Calculated properties

| Crystal | Space group | System | measured | Theory | Remark | Result |
|---|---|---|---|---|---|---|
| Ti8Co7Ir | I4/mmm, No. 139 | at 8 GPa | - | HSE06 hybrid DFT | - | magnetic moment 0.44 μB/atom |
| CeYCu4In2 | P4/mmm, No. 123 | - | - | GGA-PBEsol | - | density 8.263 g/cm³; mean distance to the nearest neighbour 2.853 Å; lattice constant a 4.663 Å; lattice constant c 6.588 Å; mean distance from the Cu site to its 14 nearest neighbours 3.044 Å |
| VMnFeMg | F-43m | - | - | PBEsol+SOC | doubtful | magnetic moment 0.80 μB/atom |
| Kr | Fm-3m | - | Kr (solid, Fm-3m): refractive index = 1.346 (at 546.1 nm, solid at the triple point) | DFT-LDA | - | onset of strong absorption (10 per μm) 7.420 eV; reflectance at 589 nm 3.023 %; refractive index at 589 nm 1.421; extinction coefficient at 589 nm 0.000; refractive index at 193 nm 1.595; extinction coefficient at 193 nm 0.000 |
| NbNO5 | P4/nmm | - | - | GGA-PBEsol | without LO-TO splitting | highest zone-center phonon 1032 cm-1 |
| PbHg2ZnTe4 | R3m, No. 160 | - | - | WC | - | hole mass (harmonic mean over directions) 0.233 m_e |
| Ti3SiGe | Cmcm, No. 63 | - | - | optB88-vdW | - | density of states within about 0.2 eV of the Fermi level 0.891 states/eV per atom |
| TiSSe | - | sheet, +4% uniaxial strain in its plane, at right angles to a shortest lattice vector | - | GFN1-xTB (tight binding) | without LO-TO splitting | highest zone-center phonon 297 cm-1 |
| MgPbP2 | I-42d, No. 122 | +2.4% uniaxial strain along [001] | - | DFT-LDA | - | electron effective mass 0.04 m_e |
| Al4BPAs4 | Imm2, No. 44 | on the lattice of Ga4BPAs4 | - | HSE06 hybrid DFT | - | calculated smallest direct gap 1.370 eV |
| Sr4TiGeO8 | Cmmm, No. 65 | - | - | LAK | - | calculated band gap 3.56 eV |
| Cs2PbZn2S4 | C2/m, No. 12 | - | - | r²SCAN-L | - | volume 27.7 Å³/atom |
| FeMnNi3 | Cmcm, No. 63 | - | - | PET-OMat-S (machine-learned potential) | - | bulk modulus 152 GPa |
| C2N2Te2Se | Pnma, No. 62 | at 1 GPa | - | DFT-LDA | - | electron effective mass 0.52 m_e |
| In3AlP2Sb2 | P-4m2, No. 115 | - | - | GW (G0W0@r²SCAN) | - | calculated band gap 0.87 eV |
| Hf6AlGa | P-6m2 | - | - | DFT-LDA | - | density of states within about 0.2 eV of the Fermi level 0.797 states/eV per atom |